Computed values

crystal & symmetry & system & method & remark & result \\
\hline
C$_{2}$H$_{6}$ adsorbed on fluorinated bixbyite In$_{2}$O$_{3}$(111) with 3.4 bridging F per nm² & - & coverage 0.56 per nm², intact & r2SCAN+rVV10 & - & shortest non-bonded adsorbate H to surface In distance 2.57 Å; maximum change in C–H bond length upon adsorption 0.007 Å; largest C-C bond length change upon adsorption 0.000 Å \\
HfZrO4 & Pc & vacancy of O next to a vacancy of Zr, on the O site with 1 Hf + 2 Zr neighbours at a mean 2.11 Å, net spin 0 μB at charge -2 and 1 μB at charge -3 & HSE06 & - & transition level ε(2-/3-) measured from the VBM 5.05 eV; transition level ε(2-/3-) measured down from the CBM 0.57 eV \\
(0001) Al$_{0.25}$Ga$_{0.75}$N capped with Al$_{2}$O$_{3}$ & - & Ga atom (bonded to 1 O at 1.85 Å and 2 N at 1.89 Å; 2.3 Å from the defect's centre; 0.8 Å into the Al0.25Ga0.75N from the interface at the Ga face (0001) of Al0.25Ga0.75N) at an N vacancy with added F (charge +2; 1.4 Å into the Al0.25Ga0.75N from the interface at the Ga face (0001) of Al0.25Ga0.75N) in a stack & PBEsol ΔSCF on HSE06 geometries & atoms' shifts narrowly missed their lab check; one small model of the interface; the glass has partly ordered & shift in the gallium 2p core-electron binding energy from its mean inside the pristine Al$_{0.25}$Ga$_{0.75}$N 2.01 eV; initial-state contribution to the Ga 2p core-level shift relative to the mean line position inside defect-free Al$_{0.25}$Ga$_{0.75}$N 1.73 eV; Ga 2p final-state shift vs. the average peak position in the interior of the pristine Al$_{0.25}$Ga$_{0.75}$N 0.28 eV \\
cleavage of the Al–P bond by HBr in water for the AlCl2(H2O)-PH2 cluster model of AlP & - & pathway with the new ligand coordinating to the metal first, 3 additional explicit waters, preformed etchant complex at 1 mol/L & r2SCAN-D4/SMD//B3LYP-D4 & this method missed its lab check; the metal has fewer neighbors than in many solids, so may react far more easily than its film; the metal may hold too few waters; ωB97M-V's barriers on metals are below measured ones & activation free energy at 25 °C (largest rise from the reactants or any earlier minimum) 46.7 kJ/mol; base-10 logarithm of the per-bond Eyring rate in s⁻¹ at 25 °C and a pre-associated etchant concentration of 1 mol L⁻¹ 4.6 \\